DFT results

[r2SCAN+rVV10] MgSe₂ (P6₃/mmc): average Bader volume per Mg atom = 6.2 Å³, average Bader volume per Se atom = 33.6 Å³